Computed values

compound & space group & system & theory & remark & result \\
\hline
As3Ga5In2P4 & Cm & point defect V_Ga^× (site 4 of 5), cell size N_atoms = 28 & vdW-DF3-opt1 & - & computed maximum bandgap in the neighbourhood of the Fermi energy 0.477 eV; computed highest occupied to lowest unoccupied eigenvalue gap 0.000 eV \\
Hf2NbSb & P4/mmm & Ta substituting for Nb, 25% Ta & r2SCAN+SOC & - & average DOS within approximately ±0.4 eV of the Fermi level 0.625 states/eV per atom \\
magnesium germanium diphosphide & I-42d & point defect Se_Mg, 1 of 8 replaced & r2SCAN & - & lattice parameter a 5.777 angstrom; c 10.58 angstrom; mean dopant-site bond length (CN = 4) 2.739 angstrom; change in average atomic volume 0.346 % \\
Ti2Fe3Ge2 & R3m & neutral Ge vacancy (11-fold site), 28-atom cell, from the pure elements & SevenNet-0 (machine-learned potential) & - & E_f 3.84 eV \\
BiLaY & I4/mmm & - & r2SCAN & - & lattice parameter a 4.547 angstrom; c 18.04 angstrom; volumetric mass density 7.781 g/cm^3; mean nearest-neighbor separation 3.176 angstrom; shortest interatomic contact 3.156 angstrom \\
C4Ti2V3 & C2/m & (001)-oriented surface, t_film = 19.0 Å & PET-OMAD-S (machine-learned potential) & - & surface energy per unit area 2.13 J m-2 \\
SiGe & Imm2 & Bi substituting for Ge (next to 4 Si), 1 in 16 & GFN1-xTB (tight binding) & - & computed highest occupied to lowest unoccupied eigenvalue gap 0.000 eV \\
BaGePtSr & R3m & (11-20)-oriented surface, t_film = 8.8 Å & HSE12s & doubtful: it includes the strain energy of another functional's geometry & surface energy per unit area 0.59 J m-2 \\
Ga6NTa10 & P-31m & point defect Cd_Ga, 1 of 12 replaced & HSE06 & doubtful: the average over energy may be far from the value at the Fermi level itself, and can even change the other way & average DOS within approximately ±0.4 eV of the Fermi level 0.341 states/eV per atom \\
CHf3N2Nb & I4mm & - & PBEsol & - & average DOS within approximately ±0.4 eV of the Fermi level 0.412 states/eV per atom \\
AlGeS3 & P-31m & - & BEEF-vdW & - & E_onset (α = 10 μm⁻¹) 2.652 eV; 589 nm reflectivity 25.93 %; RI at 589 nm 3.075; imaginary refractive index (589 nm) 0.015; RI at 193 nm 2.631; imaginary refractive index (193 nm) 2.041 \\
O4ScY & Cm & - & WC & doubtful: it includes the strain energy of another functional's geometry & heat of formation -3.00 eV/atom \\
Cu3La2O6Y & C2/m & (110)-oriented surface, t_film = 10.8 Å & PBEsol & - & surface energy per unit area 0.73 J m-2 \\
AgHfZr & P4/nmm & - & r2SCAN & - & average DOS within approximately ±0.4 eV of the Fermi level 0.881 states/eV per atom \\
CoGa2Ir & Fm-3m & - & r2SCAN & - & average DOS within approximately ±0.4 eV of the Fermi level 0.394 states/eV per atom; spin polarization near the Fermi level 12.42 %; largest local spin magnetic moment μ_spin 1.135 μ_B \\
CsInP2Zn & C2/m & (010)-oriented surface, t_film = 8.3 Å & HISS+SOC & - & computed energy gap 1.52 eV \\